Calculated properties

crystal; space group; method; remark; result
Cu8GaSiGe; Imm2; MACE-MPA-0 (machine-learned potential); -; "shear modulus (VRH average) 31.02 GPa; Hill Young's modulus E_H 85.44 GPa; largest normal-mode wavenumber at the simulation cell's Brillouin-zone center 316.1 cm-1; ν (Hill average) 0.377; v_L (polycrystal) 4.485 km/s; polycrystalline shear wave velocity 1.992 km/s"
TaNbRu intermetallic; Fmm2; HSE06 hybrid DFT; -; "shear modulus (VRH average) 83.38 GPa; Hill Young's modulus E_H 225.1 GPa; E_mix (ref. Ta2Ru and Nb2Ru, both I4/mmm) -3.971 meV per atom; ν (Hill average) 0.350; v_L (polycrystal) 5.332 km/s; polycrystalline shear wave velocity 2.564 km/s"
TiCoAl; Cmcm; SevenNet-0 (machine-learned potential); -; "shear modulus (VRH average) 48.44 GPa; Hill Young's modulus E_H 132.2 GPa; ν (Hill average) 0.364; v_L (polycrystal) 6.462 km/s; polycrystalline shear wave velocity 2.985 km/s; Debye temperature (elastic) 419.2 K"
RuZnCd5; Immm; PET-OMat-S (machine-learned potential); -; "shear modulus (VRH average) 32.49 GPa; Hill Young's modulus E_H 85.55 GPa; largest normal-mode wavenumber at the simulation cell's Brillouin-zone center 196.6 cm-1; ν (Hill average) 0.317; v_L (polycrystal) 3.776 km/s; polycrystalline shear wave velocity 1.956 km/s"
lead indium gallium oxide (Pb2In3GaO8); R-3m; MACE-MPA-0+D3(BJ) (machine-learned potential); -; "shear modulus (VRH average) 30.22 GPa; Hill Young's modulus E_H 83.02 GPa; largest normal-mode wavenumber at the simulation cell's Brillouin-zone center 563.8 cm-1; E_mix (ref. PbIn2O4 and PbGa2O4, both Fd-3m) -13.28 meV per atom; ν (Hill average) 0.373; v_L (polycrystal) 4.403 km/s"
BaScCuTe2Se; Cmc2_1; MACE-MPA-0 (machine-learned potential); -; "shear modulus (VRH average) 21.35 GPa; Hill Young's modulus E_H 54.11 GPa; largest normal-mode wavenumber at the simulation cell's Brillouin-zone center 208.7 cm-1; E_mix (ref. BaScCuTe3 and BaScCuSe3, both Cmcm) 11.64 meV per atom; ν (Hill average) 0.267; v_L (polycrystal) 3.451 km/s"
ZnCoTe2O6; P2_1/c; HSE06 hybrid DFT; -; "shear modulus (VRH average) 48.78 GPa; Hill Young's modulus E_H 122.8 GPa; largest local magnetic moment (spin contribution) 2.701 μ_B; E_mix (ref. CoTeO3 and ZnTeO3, both Pnma) 0.017 meV per atom; ν (Hill average) 0.259; v_L (polycrystal) 4.815 km/s"
Ce4B3C5; Pmm2; SevenNet-0 (machine-learned potential); -; "shear modulus (VRH average) 55.40 GPa; Hill Young's modulus E_H 145.5 GPa; largest normal-mode wavenumber at the simulation cell's Brillouin-zone center 1072 cm-1; ν (Hill average) 0.313; v_L (polycrystal) 5.434 km/s; polycrystalline shear wave velocity 2.836 km/s"
Y2VIr2Rh intermetallic; C2/m; PET-OMAD-S (machine-learned potential); -; "shear modulus (VRH average) 63.62 GPa; Hill Young's modulus E_H 169.1 GPa; largest normal-mode wavenumber at the simulation cell's Brillouin-zone center 267.1 cm-1; E_mix (ref. Y2VIr3 and Y2VRh3, both R-3m) 0.068 meV per atom; ν (Hill average) 0.329; v_L (polycrystal) 4.666 km/s"
Ti6Ir5 intermetallic; Cmmm; PET-OMat-S (machine-learned potential); -; "shear modulus (VRH average) 51.95 GPa; Hill Young's modulus E_H 143.0 GPa; ν (Hill average) 0.377; v_L (polycrystal) 4.718 km/s; polycrystalline shear wave velocity 2.098 km/s; Debye temperature (elastic) 279.9 K"
strontium nickel tin nitride (Sr2Ni2Sn2N); C2/m; SevenNet-l3i5 (machine-learned potential); -; "shear modulus (VRH average) 17.85 GPa; Hill Young's modulus E_H 48.11 GPa; ν (Hill average) 0.348; v_L (polycrystal) 3.581 km/s; polycrystalline shear wave velocity 1.730 km/s; Debye temperature (elastic) 207.7 K"
In4PAsBiSb; Pm; PET-OMAD-S (machine-learned potential); -; "shear modulus (VRH average) 18.93 GPa; Hill Young's modulus E_H 49.96 GPa; largest normal-mode wavenumber at the simulation cell's Brillouin-zone center 277.0 cm-1; E_mix (ref. In4PAsSb2 and In4PAsBi2, both Amm2) 2.021 meV per atom; ν (Hill average) 0.320; v_L (polycrystal) 3.463 km/s"
hafnium cobalt boride (Hf2Co6B); Fm-3m; PET-OMat-S (machine-learned potential); -; "shear modulus (VRH average) 99.91 GPa; Hill Young's modulus E_H 256.8 GPa; C11 324.7 GPa; C12 136.1 GPa; C44 103.8 GPa; ν (Hill average) 0.285"
In2Ag12AlGa intermetallic; I4/mmm; PET-MAD-S 1.6 (machine-learned potential); -; "shear modulus (VRH average) 17.90 GPa; Hill Young's modulus E_H 49.87 GPa; largest normal-mode wavenumber at the simulation cell's Brillouin-zone center 199.0 cm-1; E_mix (ref. InAg6Al and InAg6Ga, both P4/mmm) 0.041 meV per atom; ν (Hill average) 0.393; v_L (polycrystal) 3.266 km/s"
Y2PdGa intermetallic; Fm-3m; MACE-MPA-0 (machine-learned potential); -; "shear modulus (VRH average) 29.80 GPa; Hill Young's modulus E_H 78.95 GPa; C11 106.5 GPa; C12 59.24 GPa; C44 34.80 GPa; ν (Hill average) 0.325"
barium bismuth antimonide (Ba2BiSb3); C2/m; MACE-MPA-0 (machine-learned potential); doubtful; "shear modulus (VRH average) 5.80 GPa; Hill Young's modulus E_H 16.55 GPa; E_mix (ref. BaBi2 and BaSb2, both Fd-3m) -1.525 meV per atom; ν (Hill average) 0.426; v_L (polycrystal) 2.573 km/s; polycrystalline shear wave velocity 0.925 km/s"